DFT results

formula  symmetry  system  theory  remark  result
AlN  P63mc  Mn on Al's site at the I1 stacking fault on (0001), charge -1  HSE06 on r2SCAN geometries  not checked against measurements  dopant segregation energy at the site closest to the fault plane, taken from the side of the polar fault with the lower dopant energy, negative values meaning segregation is favored 0.125 eV; minimum segregation energy over sites near the planar fault, for the side of the polar fault on which the defect has the lower energy, negative if bound to the fault -0.024 eV
gallium nitride  P6$_3$mc, hexagonal  Zn_Ga at the (11$\bar{2}$0) prismatic stacking fault, 1/2[1$\bar{1}$01] translation, in the -1 charge state  HSE06 on r2SCAN geometries  not checked against measurements  segregation energy at the site closest to the fault plane (negative = bound) -0.134 eV
boron nitride  F$\bar{4}$3m, cubic  Si_B at the (111) CTB, ortho-twin, in the +1 charge state  PBEsol on r2SCAN geometries  not checked against measurements  dopant segregation energy at the site closest to the fault plane, taken from the side of the polar fault with the lower dopant energy, negative values meaning segregation is favored -0.032 eV; minimum segregation energy over sites near the planar fault, for the side of the polar fault on which the defect has the lower energy, negative if bound to the fault -0.125 eV
silicon carbide  P6$_3$mc, hexagonal  substitutional C on the Si site at the (4,2) single Shockley stacking fault on the (0001) plane, 6H polytype, Zhdanov notation read towards the Si face, charge state 0  PBEsol on r2SCAN geometries  not checked against measurements  segregation energy at the site closest to the fault plane (negative = bound) 0.034 eV; ΔE$_{seg}$ (most favorable site near the fault, negative = segregation favored) 0.009 eV
BAs  F-43m  Te on As's site at the coherent twin boundary on (111), a rotation twin, charge +1  r2SCAN (VASP)  not checked against measurements; uncertain by about 0.005 eV from the potential step across the fault  dopant segregation energy at the site closest to the fault plane, taken from the side of the polar fault with the lower dopant energy, negative values meaning segregation is favored -0.034 eV
ruthenium  Fm$\bar{3}$m, cubic  Mg_Ru at the ISF on the (111) plane  RPBE on rescaled r2SCAN geometries (VASP)  not checked against measurements; the reference site may not be converged  segregation energy at the site closest to the fault plane (negative = bound) 0.409 eV; ΔE$_{seg}$ (most favorable site near the fault, negative = segregation favored) -0.105 eV
scandium trialuminide  Pm$\bar{3}$m, cubic  Zr substituting for Al at the (111) antiphase boundary, 1/2[1$\bar{1}$0] translation across the fault plane  RPBE on r2SCAN geometries  not checked against measurements  segregation energy at the site closest to the fault plane (negative = bound) -0.317 eV; ΔE$_{seg}$ (most favorable site near the fault, negative = segregation favored) -1.519 eV
Ni-terminated δ-Ni$_2$Si(100) with Cl substituted for one first-layer Ni atom  -  chlorine atom shifts off its nominal site on relaxing, crystal axes b < a < c  r2SCAN+rVV10 on rescaled rev-vdW-DF2 geometries  the same calculation in rev-vdW-DF2 missed its lab check on pure metals; metastable, as the impurity lies lower away from the site; reference state: metastable, as a structure with a displaced host atom lies lower  segregation energy relative to the equivalent site 4.4 Å below the surface (negative if this site is favored) -6.10 eV
rhodium  Fm$\bar{3}$m, cubic  H interstitial at the (111) CTB  PBEsol on r2SCAN geometries  not checked against measurements  ΔE$_{seg}$, most favourable site in the fault, negative values favouring segregation 0.016 eV
tantalum  Im$\bar{3}$m, cubic  Mg replacing Ta at the peak of the γ-surface path for a 1/2[1$\bar{1}$1] displacement on (110)  RPBE on r2SCAN geometries  not checked against measurements  segregation energy at the site closest to the fault plane (negative = bound) -0.104 eV
iridium  Fm$\bar{3}$m, cubic  interstitial F atom at an intrinsic stacking fault (ISF) on (111)  PBEsol on r2SCAN geometries  not checked against measurements  ΔE$_{seg}$, most favourable site in the fault, negative values favouring segregation -0.077 eV
indium arsenide  F$\bar{4}$3m, cubic  Al_In at the (111) CTB, ortho-twin, in the 0 charge state  PBEsol on r2SCAN geometries  not checked against measurements  segregation energy at the site closest to the fault plane (negative = bound) 0.011 eV; ΔE$_{seg}$ (most favorable site near the fault, negative = segregation favored) -0.007 eV